Calculated properties

N_O defect near the interface between amorphous SiO₂ and the amorphous InGaZnO₄ beneath it, 0.3 Å into the amorphous SiO2 from interface 1, at a site bonded to 1 In + 1 Si + 1 Zn by r2SCAN (remark: one site in one model; shallow levels aren't counted; includes a wider rearrangement of the stack; a more oxidized form may be more stable; its depth differs with its charge) → thermodynamically stable charge state with E_F at the valence band maximum of amorphous InGaZnO₄ 5 e, stable charge q with the Fermi energy at the amorphous InGaZnO₄ conduction-band edge -1 e